Computed values

compound  space group  method  energy of formation [eV/atom]
trigonal La<sub>4</sub>Sn<sub>2</sub>BrCl<sub>3</sub>  No. 164  r²SCAN+rVV10  -1.88